Calculated properties

Rh2Si in Pnma, Co2Si-type structure, axes b < a < c, in shear on (101) along [010], other stresses relaxed / RPBE / shear component of the Cauchy stress at an imposed shear strain of 1.4% 1.46 GPa / shear component of the Cauchy stress at an imposed shear strain of 3.5% 3.60 GPa / shear component of the Cauchy stress at an imposed shear strain of 7% 6.77 GPa / shear component of the Cauchy stress at an imposed shear strain of 10.5% 8.94 GPa / shear component of the Cauchy stress at an imposed shear strain of 12.2% 9.38 GPa / shear component of the Cauchy stress at an imposed shear strain of 14% 9.43 GPa
silicon-I, gold–manganese complex (Au(Si)–Mn(i)), charge 0, spin 2, about Cs symmetry, nucleus: Mn with 9 Si at 2.50 to 2.77 Å and 1 Au at 2.54 Å, part of the defect and with the most spin / PBEsol on HSE06 geometries (remark: not checked against measurements; sensitive to the k-mesh) / nuclear quadrupole coupling constant of ⁵⁵Mn -30.4 MHz
surface reaction WCl6(ads) + H(ads) → WCl5(ads) + HCl(ads) on W(110) / r²SCAN+rVV10//rev-vdW-DF2 (remark: the same calculation in rev-vdW-DF2 missed its lab check; only an estimate, as no saddle converged; further bonds break past the saddle) / reaction barrier referenced to the separately adsorbed reactants 0.39 eV
an adlayer of atomic Rh on Rh(100), 1.16 nm² cell / rev-vdW-DF2 (remark: lies above a mixture of thinner and denser layers in rev-vdW-DF2) / φ (coverage 3.4 nm⁻²) 5.07 eV / layer-averaged Bader charge of the adsorbates at a surface density of 3.4 nm⁻² -0.06 e / φ (coverage 5.2 nm⁻²) 5.02 eV / layer-averaged Bader charge of the adsorbates at a surface density of 5.2 nm⁻² -0.05 e / φ (coverage 6.9 nm⁻²) 5.12 eV / layer-averaged Bader charge of the adsorbates at a surface density of 6.9 nm⁻² -0.05 e
F-43m ZnSe with [Al_Zn] = 1.4×10²¹ cm⁻³ (6.25% of Zn sites), periodic dopants in the neutral charge state, lattice vectors of the r2SCAN-relaxed undoped host, spin-orbit effects omitted / HSE06 on r²SCAN geometries (remark: this method missed its lab check) / optical band gap widening of the undoped host with the same number of electrons in the rigid-band model 1.554 eV / m*e,opt of the undoped host in the RBA at matched carrier density 0.396 m₀ / unscreened plasma energy of the undoped host in the rigid-band approximation at the same electron concentration 2.19 eV
H-free a-SiO_xC_y with 9 at.% C (cell composition Si42C10O64), reaction Si-O + HBr → Si-Br + H-O of one molecule with one Si-O bond, scission of one 1.67 Å bond chosen for its low-energy product, with 4 O around the attacked silicon and 2 Si subtending 133° at the leaving oxygen / PBE0-D3(BJ) on r²SCAN+rVV10 geometries (remark: the glass is a bond-switching model) / theoretical band gap at Γ of the host cell before the molecule is added 6.71 eV / theoretical Γ-point band gap of the supercell in the pre-reaction complex 6.36 eV / theoretical electronic gap of the cell at k = 0 in the transition state (TS) 5.72 eV / theoretical product-state energy gap of the cell at the Gamma point 6.84 eV
HfO2/SiO2/Si0.5Ge0.5(001) (channel strained to Si), mean line of the regular O atoms inside the amorphous SiO2 on the channel's lower face in a stack / HSE06 ΔSCF (remark: one small model of the interface; the alloy is an ordered stand-in; includes this model's interface dipole) / shift in oxygen 1s binding energy from the average for atoms inside the amorphous SiO2 layer atop the channel -0.02 eV
amorphous In-Zn oxide (In:Zn = 1:2), O atom (bonded to 1 In and 3 Zn; 3.49 Å from the defect) at interstitial H (charge -1; as H on metal; nearest metals Zn at 1.7 Å, Zn at 1.7 Å, Zn at 2.6 Å, Zn at 2.7 Å and Zn at 2.9 Å) / LAK on r²SCAN geometries (remark: such values missed their lab check; a learned potential made the glass; usually not the lowest form at this charge; includes a lasting rearrangement of the glass; the sign means little, as η is near 1) / C_Q (e²qQ/h) of ¹⁷O -2.59 MHz